## Sn3GeTe4 (space group Pmmm)
DFT (r2SCAN) results
remark: doubtful: the cells may differ in a second way, such as a distortion that only some of them made, so their differences needn't come from the stated change
ΔE vs. P2/c order: 5.939 meV per atom